First-principles data

tetragonal Dy2ScGe2 in P4/mbm, compare: mixture; DFT-LDA (remark: 4f levels left out); volume V calculated within the local density approximation (LDA): 21.28 A^3/atom; LDA-calculated formation enthalpy ΔH_f at 0 K: -0.899 eV per atom
tetragonal PtRuO4 in I4_1md; LAK; ΔE_f: -1.06 eV per atom
orthorhombic NiCoIr2O6 in Pmn2_1; r2SCAN+U; maximum local magnetic moment: 2.45 μB; magnetisation μ_0M: 0.03 T; magnitude of the spin polarization at the Fermi level: 1 %; energy change from FM to the most stable non-FM ordering: -59 meV per magnetic atom
Ga2Si in P2/c; r2SCAN meta-GGA; ΔE_f: 0.02 eV per atom